Simulation summary

compound, case, functional, remark, result
reaction AlH(N(CH3)2)* → Al(N(CH3)2)* + H* on Al-terminated θ-CuAl2(001), -, harmonic transition-state theory on rev-vdW-DF2, this method missed its lab check on barriers, "log10 of the forward rate constant in s⁻¹ (200 °C) 4.4; log10 of the forward rate constant in s⁻¹ (300 °C) 5.9; log10 of the forward rate constant in s⁻¹ (400 °C) 6.9; log10 of the backward rate constant in s⁻¹ (300 °C, per site at unit coverages) 9.4"
wurtzite GaN doped with 16.7% Lu on the cation sites, "(0001) film at +3% biaxial strain, one quasi-random Ga40Lu8N48 cell", r²SCAN, the same calculation in r2SCAN+rVV10 missed its lab check, optical permittivity perpendicular to c 5.85; optical permittivity along c 5.86
Pt(111) (clean surface), "C atom (in C9H9O3Ru; bonded to O and Ru, and to Pt of the surface; one of 2 alike) of the adsorbed product of the step Ru(dmbd)(CO)3 → C9H9O3Ru* + H* (Ru(dmbd)(CO)3 dissociates at a C-H bond of one of the diene's methyls; dmbd = 2,3-dimethylbutadiene), coverage 0.94 per nm²", r2SCAN ΔSCF on r2SCAN+rVV10 geometries, not checked against measurements; the program warned about the relaxation's electronic state; the product may have lower forms, "core-level C 1s binding-energy shift (relative to C bonded to O and Ru in gaseous Ru(dmbd)(CO)3, after adding the adsorbate-free surface's work function) -1.45 eV; initial-state part of the C 1s shift (relative to C bonded to O and Ru in gaseous Ru(dmbd)(CO)3, after adding the adsorbate-free surface's work function) 1.26 eV; final-state (screening) part of the C 1s shift (relative to C bonded to O and Ru in gaseous Ru(dmbd)(CO)3, after adding the adsorbate-free surface's work function) -2.71 eV"
the gas-phase dissociative ionization e⁻ + [Cu(iPr-amd)]2 → Cu(iPr-amd)⁺ + Cu(iPr-amd) + 2 e⁻, "iPr-amd: N,N'-diisopropylacetamidinato", r2SCAN-D4//ωB97X-D3(BJ), not checked against measurements, thermochemical threshold energy at 0 K 11.27 eV
"a rearranged form of hydroxylated hexagonal La2O3(0001), with OH, after adsorbing 6.7 HCl per nm²", 1.20 nm² cell, HSE06//r2SCAN+rVV10, "a rebuilt layer, which a real surface needn't reach", highest occupied level of the slab's upper half (relative to vacuum) -7.44 eV; lowest unoccupied level of the slab's upper half (relative to vacuum) -1.89 eV
dissociation of adsorbed SiF into adsorbed F and Si on Si-terminated tetragonal WSi₂(112), -, r2SCAN+rVV10//rev-vdW-DF2, the same calculation in rev-vdW-DF2 missed its lab check; the surface itself rearranges, activation barrier from the adsorbed reactant 0.96 eV
zinc–selenium neutral-atom pair in isolation, "lowest electronic state found, relative to the separate atoms", scalar-relativistic LDA, not checked against measurements, interaction energy (0.6 Å apart) 893.7 eV; interaction energy (0.7 Å apart) 523.4 eV; interaction energy (0.8 Å apart) 293.9 eV; interaction energy (0.9 Å apart) 168.6 eV; interaction energy (1 Å apart) 100.2 eV; interaction energy (1.1 Å apart) 61.04 eV
transformation of surface-bound Ti(NH)Br₄ into surface-bound Ti(HBr)NBr₃ on the nitrogen/titanium-terminated (100) face of TiN, -, RPBE//rev-vdW-DF2, no saddle was found on the path; the top lies below the separated reactants or products, energy of the proposed path's top above the adsorbed reactant 1.31 eV
H/Si₀.₅Ge₀.₅(100)-(2×1) at a coverage of one H on each dimer atom, "etch step (*Si)2(*SiH)Ge(OH) + H2O(g) → (*Si)(*SiH)Ge(OH)2 + *SiH (H2O breaking the Ge-Si back bond), at the Ge that starts bonded to O at 1.81, Si at 2.40, Si at 2.42 and Si at 2.46 Å, whose 2.42 Å bond breaks, 1.22 nm² cell", r2SCAN+rVV10, one random arrangement of the alloy, length of the new Ge-O bond in the product 1.80 Å; length of the new Si-H bond in the product 1.48 Å
"short-circuited metal-insulator-metal stack (metal: Al(111), insulator: wurtzite AlN(0001))", "8 cation planes thick, fcc Al strained to fit the film, abrupt single-domain model, planes counted from the interface that the polarization points away from", r2SCAN+rVV10, not checked against measurements; an electrode reconstructed, out-of-plane polar cation-anion offset in cation plane 7 0.59 Å; out-of-plane polar cation-anion offset in cation plane 8 0.62 Å
aqueous-phase hydrolytic Si–F bond scission facilitated by HF in the SiH₂(SiH₃)–F cluster representing a halogen-etched Si surface, "3 further explicit waters, etchant at 1 mol/L, associative path", r2SCAN-D4/SMD//B3LYP-D4, this method missed its lab check; the change with temperature is unreliable, "log10 of the Eyring rate per bond in s⁻¹ (80 °C, 1 mol/L of etchant) 3.3"
decomposition of adsorbed RuO(OH) to adsorbed RuO and adsorbed OH on the Ru(0001) surface, -, r2SCAN+rVV10//rev-vdW-DF2, the same calculation in rev-vdW-DF2 missed its lab check, activation barrier from the adsorbed reactant 0.72 eV
"CHCHCCH* on NiSi(010) (Ni/Si termination, cell with b < a < c)", -, RPBE//rev-vdW-DF2, the same calculation in rev-vdW-DF2 missed its lab check, formation energy (against CH4(g) and H2(g)) 5.22 eV
the reaction SiIOC(CH3)(CHC(CH3)(O))* → acac* + SiI* on Co/Si-terminated CoSi(100), acac: acetylacetonate, optB88-vdW//rev-vdW-DF2, "the same calculation in rev-vdW-DF2 missed its lab check; close to its periodic image, so may depend on the cell's size; the saddle has no imaginary mode on a rigid slab; the barrier may be too low, as DFT didn't follow the whole path", activation barrier from the adsorbed reactant 0.93 eV
"P42/nmc tetragonal HfO₂, Al on 12.5% of cation sites, compensating O vacancies on 3.12% of O sites", "clamped to the polar phase's (111) plane at 0% biaxial strain, in its own lowest orientation, one quasi-random Hf28Al4O62 cell", DFT-LDA, "not checked against measurements; the tetragonal cell is distorted, and is tetragonal only on average", shortest edge of the pseudocubic cell 4.983 Å; middle edge of the pseudocubic cell 5.029 Å; longest edge of the pseudocubic cell 5.116 Å
AlN constrained to the flat-layered hexagonal structure and containing 6.25% Be on a cation basis plus compensating V_N on 2.08% of the N sublattice, "stress-free, one quasi-random Al45Be3N47 cell", r2SCAN+rVV10, not checked against measurements, lattice constant a 3.277 Å; lattice constant c 4.137 Å